First-principles data

Crystal, Symmetry, System, Theory, Result
GaSn₂Bi, I4̄2d, "wavelength: 555, thickness: 200", DFT-r2SCAN, share of sunlight that a flat surface absorbs 52 %; transmittance of daylight through a film 200 nm thick 0.00 %; width of the hyperbolic range of photon energy 0.00 eV; contrast of the reflectance between polarisations at 555 nm 1 points
MnRh, Pm-3m, -, DFT-r2SCAN, share of sunlight that a flat surface absorbs 38 %; transmittance of daylight through a film 10 nm thick 19 %; plasmonic quality −ε1/ε2 at 633 nm 0.09; reflectance at 633 nm 60 %; mean ε2 of the transitions between bands from 800 to 2500 nm 44.4; mean absorption of a small sphere in water from 700 to 1350 nm 4.4 μm² per μm³
NbRuB, Pmma, -, DFT-r2SCAN, share of sunlight that a flat surface absorbs 43 %; transmittance of daylight through a film 200 nm thick 0.00 %; plasmonic quality −ε1/ε2 at 555 nm 0.00; reflectance at 555 nm 57 %; contrast of the reflectance between polarisations at 555 nm 2 points
Ti3InN, Pm-3m, -, DFT-r2SCAN, share of sunlight that a flat surface absorbs 48 %; transmittance of daylight through a film 10 nm thick 19 %; plasmonic quality −ε1/ε2 at 633 nm 0.00; reflectance at 633 nm 47 %; mean ε2 of the transitions between bands from 800 to 2500 nm 31.7; mean absorption of a small sphere in water from 700 to 1350 nm 5.7 μm² per μm³
SrSb₃O₆, R3̄, "wavelength: 633, thickness: 10", DFT-PBEsol, share of sunlight that a flat surface absorbs 75 %; transmittance of daylight through a film 10 nm thick 82 %; width of the hyperbolic range of photon energy 0.34 eV; contrast of the reflectance between polarisations at 633 nm 8 points
B2 CoGa, Pm3̄m, -, DFT-r2SCAN, share of sunlight that a flat surface absorbs 48 %; transmittance of daylight through a film 10 nm thick 30 %; plasmonic quality −ε1/ε2 at 250 nm 0.00; reflectance at 250 nm 39 %
TlTcO₃, Pm3̄m, -, DFT-r2SCAN, share of sunlight that a flat surface absorbs 53 %; transmittance of daylight through a film 10 nm thick 65 %; plasmonic quality −ε1/ε2 at 633 nm 0.66; reflectance at 633 nm 51 %; redness a* less yellowness b* 3.2
Bi3Cu2Sb3O14, R-3m, -, DFT-r2SCAN, share of sunlight that a flat surface absorbs 83 %; transmittance of daylight through a film 200 nm thick 48 %; plasmonic quality −ε1/ε2 at 555 nm 0.00; reflectance at 555 nm 18 %
MoCoB, Pnma, -, DFT-r2SCAN, share of sunlight that a flat surface absorbs 38 %; transmittance of daylight through a film 200 nm thick 0.00 %; plasmonic quality −ε1/ε2 at 555 nm 0.05; reflectance at 555 nm 60 %; contrast of the reflectance between polarisations at 555 nm 4 points
MnAl₂Si, P6₃/mmc, -, DFT-r2SCAN, share of sunlight that a flat surface absorbs 56 %; transmittance of daylight through a film 10 nm thick 40 %; plasmonic quality −ε1/ε2 at 633 nm 0.00; reflectance at 633 nm 37 %; mean ε2 of the transitions between bands from 800 to 2500 nm 20.5; mean absorption of a small sphere in water from 700 to 1350 nm 6.04 μm² per μm³
W₂AlSi₃, P4mm, -, DFT-r2SCAN, share of sunlight that a flat surface absorbs 57 %; transmittance of daylight through a film 200 nm thick 0.00 %; plasmonic quality −ε1/ε2 at 555 nm 0.00; reflectance at 555 nm 41 %; contrast of the reflectance between polarisations at 555 nm 6 points
HoMnGe, Pnma, -, DFT-r2SCAN, share of sunlight that a flat surface absorbs 51 %; transmittance of daylight through a film 200 nm thick 0.00 %; plasmonic quality −ε1/ε2 at 555 nm 0.00; reflectance at 555 nm 48 %
Mn₃B, Cmcm, -, DFT-r2SCAN, share of sunlight that a flat surface absorbs 42 %; transmittance of daylight through a film 10 nm thick 17 %; plasmonic quality −ε1/ε2 at 300 nm 0.163; reflectance at 300 nm 48 %
Pu₂Ga₃Al, P6₃/mmc, -, DFT-r2SCAN, share of sunlight that a flat surface absorbs 40 %; transmittance of daylight through a film 10 nm thick 17.8 %; plasmonic quality −ε1/ε2 at 555 nm 0.00; reflectance at 555 nm 57 %
TaRuP, Pnma, -, DFT-r2SCAN, share of sunlight that a flat surface absorbs 44 %; transmittance of daylight through a film 200 nm thick 0.00 %; plasmonic quality −ε1/ε2 at 555 nm 0.00; reflectance at 555 nm 55 %; contrast of the reflectance between polarisations at 555 nm 10 points
CoB, Pnma, "wavelength: 633, thickness: 10", DFT-r2SCAN, share of sunlight that a flat surface absorbs 41 %; transmittance of daylight through a film 10 nm thick 20 %; width of the hyperbolic range of photon energy 0.00 eV; contrast of the reflectance between polarisations at 633 nm 18 points
Zr₃Fe₂Si₃, Cmcm, -, DFT-r2SCAN, share of sunlight that a flat surface absorbs 47 %; transmittance of daylight through a film 200 nm thick 0.00 %; plasmonic quality −ε1/ε2 at 555 nm 0.00; reflectance at 555 nm 48 %
chalcopyrite ZnGeSb₂, -, "wavelength: 633, thickness: 10", DFT-PBEsol, share of sunlight that a flat surface absorbs 53 %; transmittance of daylight through a film 10 nm thick 27 %; width of the hyperbolic range of photon energy 0.00 eV; contrast of the reflectance between polarisations at 633 nm 0 points; redness a* less yellowness b* 1.2
Heusler Fe₂MnSi, -, -, DFT-r2SCAN, share of sunlight that a flat surface absorbs 46 %; transmittance of daylight through a film 10 nm thick 20 %; plasmonic quality −ε1/ε2 at 633 nm 0.00; reflectance at 633 nm 49 %; mean ε2 of the transitions between bands from 800 to 2500 nm 29.5; mean absorption of a small sphere in water from 700 to 1350 nm 4.7 μm² per μm³
LaCoGe, P4/nmm, -, DFT-r2SCAN, share of sunlight that a flat surface absorbs 51 %; transmittance of daylight through a film 200 nm thick 0.00 %; plasmonic quality −ε1/ε2 at 555 nm 0.00; reflectance at 555 nm 42 %
ThCo₂Sn₂, P4/nmm, -, DFT-r2SCAN, share of sunlight that a flat surface absorbs 46 %; transmittance of daylight through a film 200 nm thick 0.00 %; plasmonic quality −ε1/ε2 at 555 nm 0.00; reflectance at 555 nm 49 %
PdCrO2, R-3m, -, DFT-r2SCAN, share of sunlight that a flat surface absorbs 62 %; transmittance of daylight through a film 10 nm thick 57 %; plasmonic quality −ε1/ε2 at 633 nm 0.00; reflectance at 633 nm 24 %; mean ε2 of the transitions between bands from 800 to 2500 nm 4.7; mean absorption of a small sphere in water from 700 to 1350 nm 13.0 μm² per μm³